1. NbC (niobium carbide) (No. 225), W diffusing by the vacancy mechanism, substitutional on the Nb site, paired with V_Nb: optB86b-vdW on r²SCAN geometries (remark: not checked against measurements) solute–vacancy binding energy (positive = attractive) 0.23 eV